DFT results

Formula, Symmetry, Method, Remark, net spin moment [μB/atom]
As7Cu3Ge4, "R3, rhombohedral", r²SCAN, -, 0.00
Ga2S3, R-3m, r2SCAN+rVV10, -, 0.00
Nb3Mo4Pd, Im-3m, rev-vdW-DF2, -, 0.00
LuPb2, "P6222, hexagonal", r²SCAN, -, 0.00
Be2P2S6, "P-1, triclinic", r2SCAN+rVV10, -, 0.00
Bi2BrLaS4, "C2/m, monoclinic", r2SCAN+rVV10, -, 0.00
BaGeO6SrTi, "Pmmm, orthorhombic", r2SCAN+rVV10, -, 0.00
O6ScSn2Ta, "R3m, rhombohedral", r²SCAN, -, 0.00
Ba2B3S6Br, R32, HSE06, -, 0.00
B2IrV2, "P4/mbm, tetragonal", r²SCAN, the magnetic order is undecided, 0.13
AsH2K, "Cm, monoclinic", r²SCAN, -, 0.00
Ba2ClInO3, "P4/nmm, tetragonal", r²SCAN, -, 0.00
CaGeO3, R-3c, HSE06, -, 0.00
BiGaPt2Zr2, "P-4m2, tetragonal", r²SCAN, -, 0.00
Tl2Ac2SnTe5, Cm, r2SCAN+rVV10, -, 0.00
Ga5Ni2Sr, "Immm, orthorhombic", r²SCAN, -, 0.00
rock-salt SeSn, -, r2SCAN+rVV10, -, 0.00
Li2LuPd2, "I4/mmm, tetragonal", r²SCAN, -, 0.00
GaLiSr2Zn2, "P-6m2, hexagonal", r²SCAN, -, 0.00
NdSbTe, "P4/nmm, tetragonal", r2SCAN+rVV10, 4f moments left out, 0.00
C2Nb3S2, "R-3m, rhombohedral", r²SCAN, -, 0.00
TaS3, P21/m, vdW-DF3-opt2, -, 0.00
AuBe2Ta2, "Cmmm, orthorhombic", r²SCAN, -, 0.00
Ca2LaO6Sb, "Pc, monoclinic", r²SCAN, -, 0.00